DFT results

An O atom (neighbours Zn at 2.01 Å (which has 4 O), In at 2.08 Å (5 O), In at 2.09 Å (5 O); 2.56 Å from the defect) at an O vacancy holding one H (charge +1; as H on metal; the missing O was bonded to 1 In and 2 Ga; nearest metals Ga at 1.8 Å, In at 2.0 Å, Ga at 2.7 Å, Zn at 3.2 Å and In at 3.3 Å) in amorphous In-Ga-Zn oxide (In:Ga:Zn = 2:1:1) was studied in HSE06 ΔSCF on r2SCAN geometries (remark: not checked against measurements; a learned potential made the glass; without the cell's charged background, about 0.2 eV higher per unit of positive charge), where its ΔBE(O 1s) relative to the O mean in the defect-free film equals -0.02 eV.

An O atom (of a hydroxyl; neighbours Zn at 2.08 Å (which has 5 O), In at 2.29 Å (4 O); H at 0.967 Å; 0.97 Å from the defect) at interstitial H (charge -1; as a hydroxyl; nearest metals Zn at 2.5 Å, In at 2.7 Å, Ga at 2.7 Å, Ga at 2.9 Å and Ga at 3.0 Å) in amorphous multicomponent oxide with In, Ga and Zn cations in a mole ratio of 2:1:2 was studied in LAK ΔSCF on r2SCAN geometries (remark: a learned potential made the glass; it may ionize in a larger cell; metals trap two of the electrons, and in HSE06 such forms are almost never as stable as charge +1; includes a lasting rearrangement of the glass; without the cell's charged background, about 0.2 eV higher per unit of positive charge), where its ΔBE(O 1s) relative to the O mean in the defect-free film equals 0.83 eV.

Within PBEsol ΔSCF on HSE06 geometries, an O atom (bonded to 3 Al at 1.79 to 1.87 Å; 2.1 Å from the defect's centre; 2.0 Å into the amorphous Al2O3 from the interface) at an O vacancy with added 2 H (charge +2; 1.2 Å into the amorphous Al2O3 from the interface) in a stack of a-Al₂O₃-coated a-InGaZn₄O₇ (remark: atoms' shifts narrowly missed their lab check; one small model of the interface; includes a wider rearrangement of the stack) is found to have a XPS binding-energy shift of O 1s from the same atom's defect-free value of 1.35 eV, an O 1s chemical shift due to initial-state effects, relative to the same atom in the defect-free system of 1.40 eV and a final-state relaxation contribution to the O 1s BE shift vs. the same atom with no defect of -0.05 eV.

Within LAK ΔSCF on r2SCAN geometries, an O atom (neighbours Ga at 1.87 Å (which has 4 O), Zn at 1.98 Å (3 O), Zn at 2.01 Å (5 O), Zn at 2.15 Å (4 O); 2.55 Å from the defect) at an O vacancy holding one H (charge +1; as H on metal; the missing O was bonded to 1 In and 3 Zn; nearest metals Zn at 1.9 Å, Zn at 1.9 Å, Zn at 1.9 Å, In at 2.4 Å and Zn at 3.4 Å) in amorphous In-Ga-Zn oxide (In:Ga:Zn = 1:1:4) (remark: not checked against measurements; a learned potential made the glass; without the cell's charged background, about 0.2 eV higher per unit of positive charge) is found to have a ΔBE(O 1s) relative to the O mean in the defect-free film of 0.13 eV.